Q: What does HSE06 give for cubic ordered AlAs0.25Sb0.75 (No. 215)?
A: The calculated bandgap is 1.42 eV.

Q: What does LDA give for tetragonal potassium mercury fluoride K2HgF4 (No. 139)?
A: The calculated bandgap is 1.79 eV.